Calculated properties

Crystal  Space group  System  Functional  Remark  Result
monoclinic HfO2  P21/c  Sr on Hf's site next to a vacancy of O, charge -2, on the O site with 3 Hf at 2.04 to 2.14 Å, atom: Hf with 6 O at 2.07 to 2.38 Å, 2.0 Å from the defect  HSE06 ΔSCF on r²SCAN geometries  such values missed their lab check, which had only other elements; the frozen core may make Hf's shifts 10 to 20% too large  ΔEB(Hf 4f) relative to the perfect crystal -1.15 eV
InP  -  (O_P + Si_In) complex, charge +2, atom: O with 1 Si at 1.63 Å and 1 In at 2.26 Å, part of the defect  r²SCAN ΔSCF  such values missed their lab check; one k-point can split like atoms by about 0.3 eV  O 1s core-level shift with respect to O_P in the +1 charge state 0.21 eV; O 1s BE shift due to initial-state effects, relative to the O-on-P defect at q = +1 -0.68 eV; final-state relaxation contribution to the O 1s BE shift (reference: O on the P sublattice at charge +1) 0.89 eV
layered hexagonal (held flat) Al0.75Sc0.25N with Si on 6.25% of the cation sites and compensating vacancies on 2.08% of the cation sites  -  clamped to the wurtzite phase's (0001) plane at +1% biaxial strain, one quasi-random Al32Sc12Si3N48 cell  HSE06 on r²SCAN+rVV10 geometries  not checked against measurements  energy above the wurtzite film 224.9 meV per formula unit
the gas-phase dissociative ionization e⁻ + Ge(allyl)Cl3 → Ge(allyl)Cl2⁺ + Cl + 2 e⁻  -  -  CCSD(T)//ωB97X-D3(BJ)  not checked against measurements  thermodynamic threshold energy at 0 K 11.52 eV
gas-phase ion-pair formation e⁻ + Sb(SiMe3)Cl2 → Sb(SiMe3)Cl⁺ (rearranged) + Cl⁻ + e⁻  -  -  PBE0-D3(BJ)//ωB97X-D3(BJ)  not checked against measurements  thermodynamic threshold energy at 0 K 7.16 eV
1L-WSe2  -  one impact of a neutral 25 eV H atom, incidence angle 0°, b = 0.51 Å from the topmost Se and b = 1.48 Å from W 1.7 Å below the top, T_slab = 0 K, depth below the uppermost host atom, negative above  r²SCAN molecular dynamics  the pseudopotentials make the closest collision's repulsion too low; one trajectory, not a mean  depth of the projectile at t = 6.2 fs -0.28 Å; depth of the projectile at t = 7.4 fs -0.21 Å; depth of the projectile at t = 7.7 fs -0.24 Å; depth of the projectile at t = 8.9 fs -0.56 Å; depth of the projectile at t = 10.8 fs -1.24 Å; depth of the projectile at t = 13.6 fs -2.28 Å
amorphous In2O3  -  O atom (bonded to 3 In; 3.68 Å from the defect) at interstitial H (charge -1; as a hydroxyl; nearest metals In at 2.6 Å, In at 2.7 Å, In at 2.7 Å, In at 2.9 Å and In at 3.5 Å)  LAK on r²SCAN geometries  such values missed their lab check; a learned potential made the glass; it may ionize in a larger cell; metals trap two of the electrons, and in HSE06 such forms are almost never as stable as charge +1; includes a lasting rearrangement of the glass  C_Q (e²qQ/h) of ¹⁷O 4.53 MHz
short-circuited TiN(111)/Pca2_1-Hf0.5Zr0.5O2(001)/TiN(111) heterostructure with each electrode terminated by its N plane  -  8 cation planes thick, ordered alloy, rock-salt TiN strained to fit the film, abrupt single-domain model, polarization counted from cubic fluorite, with 1/2 O added and 1/2 H added for each outermost cation at its top interface, polarized away from the top interface, at the interface that the polarization points away from  r²SCAN+rVV10  not checked against measurements; an electrode reconstructed; the film reconstructed here  2D density of Zr(film)···Ti(electrode) close contacts 11.4 per nm²; minimum distance between Zr in the film and Ti in the electrode 3.31 Å; mean interfacial bond length between film Zr and electrode Ti 3.67 Å
amorphous indium gallium zinc oxide with an atomic ratio of In:Ga:Zn = 2:1:2  -  Ga atom (bonded to 4 O; 3.29 Å from the defect) at an O vacancy (charge +2; the missing O was bonded to 1 In, 1 Ga and 1 Zn; nearest metals Ga at 1.9 Å, Zn at 2.0 Å, In at 2.6 Å, Ga at 3.3 Å and Ga at 3.3 Å)  HSE06 on r²SCAN geometries  such values missed their lab check; a learned potential made the glass; includes a lasting rearrangement of the glass  ⁷¹Ga quadrupole coupling constant (C_Q) 17.8 MHz
the gas-phase abstraction Sb(N(CH3)2)3 + H → Sb(CH3NCH2)(N(CH3)2)2 + H2  -  -  transition-state theory with Eckart tunneling on r²SCAN-D4//ωB97X-D3(BJ)  -  log10 of the bimolecular rate constant in cm³/(molecule·s) at 100 °C (high-pressure limit) -8.7; log10 of the bimolecular rate constant in cm³/(molecule·s) at 200 °C (high-pressure limit) -8.8; log10 of the bimolecular rate constant in cm³/(molecule·s) at 300 °C (high-pressure limit) -8.9; log10 of the bimolecular rate constant in cm³/(molecule·s) at 400 °C (high-pressure limit) -9.1
RuO2  P4_2/mnm  helium trapped by the ruthenium vacancy  r2SCAN meta-GGA  not checked against measurements; run without spin, though r2SCAN would give the crystal moments  log₁₀ cv for 50% He trapping at 100 °C (cv in vacancies per host atom) -21.4; log₁₀ cv for 50% He trapping at 400 °C (cv in vacancies per host atom) -12.1; log₁₀ cv for 50% He trapping at 800 °C (cv in vacancies per host atom) -7.7
GaP  -  Ca_Ga center  HSE06 hybrid DFT  a charge may not be stable; not checked against measurements  0–0 transition energy for electron capture starting from charge state 0 1.91 eV; reorganization energy for electron capture by the q = 0 defect 0.34 eV; average vibrational quantum for electron capture by a centre of charge 0 25 meV; lower bound to the Huang-Rhys S factor for electron capture at a centre in charge state 0 13.6; classical ΔEb for nonradiative electron capture at charge 0 1.84 eV; vertical emission energy for radiative electron capture by the 0 state 1.58 eV
aqueous cleavage of the Si-O bond of Si(OH)3-OGe(OH)3 (a cluster model of SiGe's oxide) by two HF  -  3 additional explicit water molecules, 1 M preassociated etchant, associative pathway  B3LYP-D4/C-PCM  this method missed its lab check; a lower path may exist  ΔG at 25 °C from the lower to the upper of the two points defining the ωB97M-V barrier 44.0 kJ mol⁻¹
amorphous indium gallium zinc oxide with an atomic ratio of In:Ga:Zn = 4:1:1  -  In atom (bonded to 6 O; 3.54 Å from the defect) at an O vacancy holding one H (charge +1; as H on metal; the missing O was bonded to 2 In and 1 Ga; nearest metals Ga at 1.7 Å, In at 2.4 Å, In at 2.6 Å, In at 3.3 Å and In at 3.6 Å)  r2SCAN meta-GGA  not checked against measurements; a learned potential made the glass; without the cell's charged background, about 0.2 eV higher per unit of positive charge; with the core hole its sign may differ  initial-state In 1s core-level binding energy shift relative to the In average in the defect-free film -0.13 eV; In 1s binding energy shift in the initial-state approximation, relative to the same atom without the defect -0.10 eV
hexagonal La2O3  P-3m1  Ir_La center  HSE06 hybrid DFT  -  ZPL energy for hole capture by the -1 charge state 2.70 eV; reorganisation energy λ for hole capture by a centre of charge -1 1.04 eV; mean phonon energy ħω for hole capture at q = -1 63 meV; lower bound on the HR factor for hole capture at charge -1 16.6; classical barrier for nonradiative hole capture in charge state -1 0.66 eV; PL peak position for radiative hole capture by the -1 charge state 1.66 eV
h-BN  -  (Mg_B + N_B) complex, charge state +1, C1 symmetry, experimental lattice parameters  DFT (PBEsol)  -  length of the defect's shortest N-N bond 1.278 Å